Y2AgPO2 (P6_3/mmc) by r²SCAN -> average volume per atom 16.8 Å³/atom
Ti6Sn2O (I4/mmm) by r²SCAN -> maximum on-site magnetic moment 0.50 Bohr magnetons, spontaneous magnetization 0.00 T, magnitude of the spin polarization at the Fermi level 0.00 %, E(lowest non-FM order) − E(FM) -23 meV per magnetic atom
Na2Ti9N12 (C2/m) by GGA-PBEsol -> average volume per atom 10.7 Å³/atom
BaThSbS (P4/nmm) by r2SCAN+rVV10 -> bulk modulus B 64 GPa
Ca3Lu2O6 (C2/m) by HSE -> calculated Eg (direct) 5.79 eV
K2SrBr4 (Pbam), (111)-oriented surface by r²SCAN -> specific surface energy 0.22 J/m^2
Ba4RuZn (R-3m) by r²SCAN -> magnetic moment 0.00 μ_B/atom
ScAlO3 (R3c) by r²SCAN -> clamped-ion permittivity ε∞ computed with the r2SCAN functional 3.91
BiSb2AsO6 (P-1) by r²SCAN -> enthalpy of formation -1.35 eV/atom
Ru2ZrAl (Fm-3m), (331)-oriented surface by r²SCAN -> specific surface energy 2.44 J/m^2
SrYPd2 (Pmmn) by r²SCAN -> density 6.49 g/cm^3, E_compound − E_competing phases 13 meV/atom, cohesive energy per atom 4.29 eV/atom, electronic DOS g(EF) 0.51 per eV per atom
MgAuAl (F-43m), (110)-oriented surface by r²SCAN -> E_vac − EF 4.01 eV
Li3Zn2Be2Al3S10 (P2_1) by r²SCAN -> electron DOS mass 0.44 m0, density of states effective mass of holes mdh 1.91 m0, minimum CB to CB+1 separation ΔE_min around the CBM 0.33 eV, m*e along the lightest axis 0.29 m0, electron effective mass in the heaviest direction 0.81 m0, abs(Ec↑ − Ec↓) 0.00 eV
MgNiAl2 (P4/mmm), (103)-oriented surface, nonmagnetic calculation by r²SCAN -> specific surface energy 1.09 J/m^2
Mg9In2O12 (C2/m) by HSE -> calculated Eg (direct) 3.79 eV
K5Cu10Mg2Sb4Se2F7 (I4/mmm), (001)-oriented surface, slab: large by r²SCAN -> OOH adsorption energy (r2SCAN) 2.42 eV
Ce2Hf5N9 (C2/m) by r²SCAN (remark: the magnetic order is undecided) -> maximum on-site magnetic moment 0.19 Bohr magnetons, spontaneous magnetization 0.00 T, magnitude of the spin polarization at the Fermi level 0.00 %, E(lowest non-FM order) − E(FM) -1 meV per magnetic atom
AlSi2B4O5N4(OH) (P-1) by r²SCAN -> average volume per atom 10.1 Å³/atom
Al5C3N (P6_3/mmc) by r²SCAN -> rigidity modulus 124 GPa, Young's modulus (Y) 303 GPa
ThZrBi (I4/mmm), (112)-oriented surface by GGA-PBEsol -> specific surface energy 1.20 J/m^2
Hf3TiB8O20 (P1) by r²SCAN -> density 6.15 g/cm^3, E_compound − E_competing phases 24 meV/atom, cohesive energy per atom 7.03 eV/atom
PbZn(BO3)2 (P2/c) by r2SCAN+rVV10 -> average volume per atom 10.6 Å³/atom
TiReSi4 (P4/mmm) by r²SCAN -> rigidity modulus 159 GPa, Young's modulus (Y) 376 GPa
Nb2WB2 (P4/mbm) by r²SCAN -> calculated bandgap energy 0.00 eV